Calculated properties

In-Ga-Zn oxide (amorphous, 1:4:1 metal atomic ratio), O atom (bonded to 2 In and 1 Ga; 3.07 Å from the defect) at interstitial H (charge +1; as a hydroxyl; nearest metals In at 2.4 Å, Ga at 2.5 Å, Ga at 2.6 Å, Ga at 2.8 Å and Ga at 3.0 Å); r²SCAN (remark: such values missed their lab check; a learned potential made the glass); electric quadrupole coupling constant C_Q of the O-17 nucleus: 5.27 MHz; asymmetry η<sub>Q</sub> of the quadrupole coupling tensor: 0.43
rutile TiO2 with 1 La for Ti and 1 F for O in 16 formula units, lowest arrangement found, stress-free, space group Cm, the ideal rutile cell's axes a ≤ b; r2SCAN+rVV10 (remark: not checked against measurements; the rutile cell is partly reconstructed; the rutile cell can't hold a distortion that may lower it); cell length a: 4.625 Å; lattice constant b: 4.633 Å; unit-cell dimension c: 3.021 Å; volume per formula unit: 32.35 Å^3; largest deviation of α, β or γ from 90°: 1.5 degrees
reaction of Ti(N(CH<sub>3</sub>)<sub>2</sub>)2Cl<sub>2</sub>* with Al(CH<sub>3</sub>)<sub>3</sub>* to give Ti(N(CH<sub>3</sub>)<sub>2</sub>)2Cl* and Al(CH<sub>3</sub>)<sub>3</sub>Cl* on Al-terminated γ-TiAl(110); harmonic transition-state theory on optB88-vdW//rev-vdW-DF2 (remark: the same calculation in rev-vdW-DF2 missed its lab check on barriers; the saddle is only one stage's, and another may be higher; DFT didn't follow the whole path); log10 of the forward reaction rate per site in s⁻¹ at unit coverages and 200 °C: 7.4; log10 of the forward reaction rate per site in s⁻¹ at unit coverages and 300 °C: 8.7; log10 of the forward reaction rate per site in s⁻¹ at unit coverages and 400 °C: 9.5; log10(k<sub>rev</sub>/s⁻¹) at 300 °C, per site at unit coverages: 9.6
one ruthenium atom on an unsupported 1T-phase SnS<sub>2</sub> monolayer with one sulfur vacancy on the upper side, at the transition state for passing through; r2SCAN+rVV10; deformation energy, E<sub>def</sub>, of the 2D sheet: 3.47 eV
rutile TiO<sub>2</sub> with 1 Al_Ti and 1 H_i per 8-f.u. cell, lowest arrangement found, (110) film at 0% biaxial strain, space group P1, the ideal rutile cell's axes a ≤ b, single domain at 0 K and fixed strain; r2SCAN+rVV10 with PBEsol's Born charges and ε∞ (remark: this method missed its lab check; the cell is polar, so this may be a frozen ferroelectric's response; undoped rutile TiO2 comes out much too soft); lowest principal static dielectric constant: 71.4; intermediate principal static dielectric constant: 89.0; highest principal value of the static permittivity tensor: 131
gaseous ZnMePh, name: methyl(phenyl)zinc; binary-encounter-Bethe (BEB) theory on Hartree-Fock orbitals with an ωB97M-V threshold (remark: not checked against measurements); electron-impact total ionization cross section (TICS) at 10 eV: 0.426 Å²; electron-impact total ionization cross section (TICS) at 12 eV: 1.44 Å²; electron-impact total ionization cross section (TICS) at 15 eV: 3.36 Å²; electron-impact total ionization cross section (TICS) at 20 eV: 7.19 Å²; electron-impact total ionization cross section (TICS) at 30 eV: 12.7 Å²; electron-impact total ionization cross section (TICS) at 50 eV: 17.4 Å²
diamond cubic Si (space group Fd-3m), Tl on Si's site, charge -1, no free-carrier scattering, 1e20 defects/cm³; HSE06 (partly with r2SCAN force constants) + T-matrix and Boltzmann transport (remark: the same calculation in r2SCAN missed its lab check on dopants that give free carriers); lattice thermal conductivity κ<sub>L</sub> at room temperature in the mass-only approximation for defect scattering: 60.3 W m-1 K-1; κ<sub>L</sub> (300 K, defect IFC perturbation only): 128 W m-1 K-1
tantalum disilicide (space group P6<sub>2</sub>22), vacant tantalum site at a stacking fault lying in the (0001) plane, with a shift of 1/6[2-1-10]; PBEsol on r2SCAN geometries (remark: not checked against measurements); segregation energy at the site closest to the fault plane (negative = bound): 0.604 eV; E<sub>seg</sub> at the most stable site near the fault, negative for binding: 0.253 eV
the reaction CpH* → (Cp)* + H* on Si-terminated TiSi(210) (axes b < c < a); rev-vdW-DF2 (remark: this method missed its lab check; the saddle is mainly another motion than the bond's breaking); activation energy from the adsorbed reactant: 0.32 eV; TS energy vs. gas-phase reactant: -0.65 eV
vacancy-compensated Gd-doped Pca2₁ ZrO<sub>2</sub>, Gd on 18.8% of cation sites and vacancies on 4.69% of O sites, stress-free, one quasi-random Zr26Gd6O61 cell, single domain, axis 1 the long one and 3 along the polarization as counted from fluorite; r2SCAN+rVV10 (remark: not checked against measurements; the polar phase is strongly distorted; a more distorted form of the stress-free polar phase is lower; linear only in small strains); piezoelectric coefficient d<sub>31</sub>: 2.3 pm/V; piezoelectric coefficient d<sub>32</sub>: -1.9 pm/V; piezoelectric coefficient d<sub>15</sub>: 2.3 pm/V; piezoelectric coefficient d<sub>24</sub>: 11.9 pm/V
4H-SiC (space group P63mc), P on C's site next to a vacancy of C, 4H polytype, charge +2, spin 1/2, on the quasi-cubic site of C and the quasi-cubic site of C, about C1 symmetry, nucleus: C with 4 Si at 1.87 to 1.90 Å, 4.96 Å from the atom with the most spin, mean of 2 alike; r2SCAN on HSE06 geometries (remark: in a test radical the isotropic part was over 25% off the all-electron value); ¹³C isotropic hyperfine parameter a<sub>iso</sub>: 26.1 MHz; b(¹³C) (where A∥ = a + 2b): 3.45 MHz
nickel monoaluminide (space group Pm-3m), F bound to the Ni vacancy, F next to 2 Al; r²SCAN; QTAIM atomic charge q(F): -1.01 e; volume of the F atom's Bader basin: 10.2 Å^3
H/Ge(110) surface, H-covered everywhere but the reaction site, reaction Ge2H6(g) → GeH3* + GeH3* (dissociative adsorption) at two bonded surface atoms (bare Ge and bare Ge), 1.36 nm² cell; HSE06-D3(BJ)//r2SCAN+rVV10 with a ωB97M-V cluster correction (remark: not checked against measurements; other bonds change too; the product isn't quite the equation's); overall reaction energy, from the separated reactants to the product: -0.69 eV
defect complex of an oxygen vacancy and an added hydrogen atom near the a-HfO<sub>2</sub>/a-InGa<sub>3</sub>Zn<sub>2</sub>O<sub>8</sub> heterointerface, 2.5 Å into the amorphous InGa3Zn2O8 from interface 1; HSE06 (remark: one site in one model; the passivant doesn't stay bonded at the defect; not checked against measurements); detachment energy of hydrogen as a free atom, with the charge state staying at +1: 3.09 eV
amorphous BN with sp² bonding, reaction B-N + HF → B-F + H-N of one molecule with one B-N bond, at the bond with the lowest transition state found; r2SCAN+rVV10 (remark: barely checked against measurements; the glass is a bond-switching model; probably about 0.2 eV too low, to judge by coupled cluster on molecules; the molecule may have easier ways to react); E<sub>act</sub> with respect to the molecule's most favorable state next to the bond: 0.04 eV
*CH<sub>3</sub>CHCH → *CH<sub>3</sub>CCH + *H on the Co/Si-terminated CoSi<sub>2</sub>(110) facet; RPBE//rev-vdW-DF2 (remark: not checked against measurements); ΔE<sub>rxn</sub> (species adsorbed separately): 0.28 eV